[PBE0-D3(BJ)//ωB97X-D3(BJ)] gas-phase abstraction Ir(acac)(CO)2 + Cl → Ir(CH3C(O)CHC(CH2)O)(CO)2 + HCl, acac: acetylacetonate (remark: the same calculation in ωB97M-V missed its lab check on activation energies): doublet TS enthalpy relative to isolated reactants (T = 298 K) = -31.2 kJ mol⁻¹
[HSE06 (partly with r2SCAN force constants) + T-matrix] carbon [Fd-3m, no. 227], substitutional sulfur dopant (S_C), charge +2 (remark: not checked against measurements; from a small supercell, whose images affect the defect strongly): resonance frequency for phonon scattering = 14 THz
[HSE06] yttrium and tantalum co-doped ZrO2, monoclinic P21/c polymorph, 6.25% and 6.25% of cation sites respectively, stress-free, one quasi-random Zr28Y2Ta2O64 cell (remark: not checked against measurements): calculated E_gap (counting any defect levels) = 5.15 eV
[PBE0-D3(BJ)//ωB97X-D3(BJ)] gas-phase dissociative ionization e⁻ + ZrCl3(OMe) → ZrCl2(OMe) + Cl⁺ + 2 e⁻ (remark: not checked against measurements): reaction threshold energy from thermochemistry at 0 K = 17.93 eV